{"formula": "InGaZnO₄ (amorphous)", "case": "O atom (bonded to 2 In and 1 Ga; to 2 In and 2 Ga without the defect; 3.56 Å from the defect) at an O vacancy (charge +2; the missing O was bonded to 1 In, 2 Ga and 1 Zn; nearest metals In at 2.3 Å, Zn at 2.3 Å, Ga at 2.4 Å, Ga at 2.7 Å and Ga at 2.9 Å)", "xc": "DFT-r2SCAN", "remark": "such values missed their lab check; a learned potential made the glass; includes a lasting rearrangement of the glass", "C_Q(¹⁷O) [MHz]": 3.96, "asymmetry parameter of the nuclear quadrupole interaction": 0.36}